HSE run on Ti4Co3Ni [Amm2] (remark: doubtful: it includes the strain energy of another functional's geometry) finished: formation energy referenced to the Cmcm phases of TiCo and TiNi = 34.25 meV atom⁻¹